DFT results

We ran DFT-r2SCAN on a (01-12) slab of trilithium hexafluoroferrate (Li3FeF6) (R-3) and found that its surface energy is 0.42 J/m².

When a (001) slab of Ta3Be2 intermetallic (P4/mbm) is calculated with DFT-r2SCAN, the surface energy is 3.10 J/m².

We ran r2SCAN+rVV10 on the (010) surface of Mg2ZnTe3 (Cc) and found that its surface energy is 0.44 J/m².

We ran r2SCAN+rVV10 on a (013) slab of CrTeBr (Pmmn) and found that its surface energy is 0.27 J/m².

We ran DFT-r2SCAN on the (10-10) surface of CaAl2O4 (P63) and found that its surface energy is 1.65 J/m².

When a (01-15) slab of iron cobalt germanide (Fe6CoGe) (R-3m) is calculated with DFT-r2SCAN, the surface energy is 2.27 J/m².

When a (101) slab of Mg2Au intermetallic (I4/mcm) is calculated with DFT-r2SCAN, the surface energy is 0.90 J/m².

We ran DFT-r2SCAN on a (114) slab of Mn2Fe3Al3 intermetallic (Immm) and found that its surface energy is 1.71 J/m².

When a (110) slab of cesium thallium molybdenum fluoride (Cs2TlMoF6) (Fm-3m) is calculated with r2SCAN+U, the surface energy is 0.27 J/m².

When a (010) slab of dysprosium copper oxide (Dy3CuO) (Cmcm) is calculated with DFT-r2SCAN, the surface energy is 1.21 J/m².

When a (001) slab of double perovskite strontium yttrium niobate is calculated with DFT-r2SCAN, the surface energy is 1.15 J/m².

When a (11-2) slab of MnIr2 intermetallic (Cm) is calculated with DFT-r2SCAN, the surface energy is 2.46 J/m².

When the (110) surface of CdSiN2 (Pna21) is calculated with r2SCAN+rVV10 (remark: may be polar), the surface energy is 2.16 J/m².

We ran DFT-r2SCAN on a (11-3) slab of strontium lutetium bismuth oxide (Sr2LuBiO6) (P2_1/c) and found that its surface energy is 1.27 J/m².

When a (112) slab of ordered Hg0.5Zn0.5Te (P-4m2) is calculated with r2SCAN+rVV10, the surface energy is 0.33 J/m².

We ran DFT-r2SCAN on the (01-12) surface of Ba2LuBiO6 (R-3) and found that its surface energy is 1.08 J/m².

When a (001) slab of potassium copper zirconium selenide (KCuZrSe3) (Cmcm) is calculated with DFT-r2SCAN, the surface energy is 0.40 J/m².

We ran DFT-r2SCAN on a (100) slab of C4N6 (Cmce) and found that its surface energy is 0.04 J/m².

When a (001) slab of zinc diazide (Zn(N3)2) (P2_1/c) is calculated with r2SCAN+rVV10, the surface energy is 0.24 J/m².

We ran DFT-r2SCAN on a (010) slab of magnesium bismuth nitride (Mg2BiN) (Cmcm) and found that its surface energy is 0.29 J/m².

We ran DFT-r2SCAN on a (110) slab of FeBi2 intermetallic (I4/mcm) and found that its surface energy is 0.06 J/m².

We ran DFT-r2SCAN on a (131) slab of Sc2Al3 intermetallic (Fdd2) and found that its surface energy is 1.47 J/m².

When a (110) slab of magnesium beryllium tin arsenide (MgBeSn2As4) (I-4) is calculated with r2SCAN+rVV10, the surface energy is 0.84 J/m².

We ran r2SCAN+U on a (210) slab of cadmium cobaltite spinel (no spin) (remark: may be polar) and found that its surface energy is 2.07 J/m².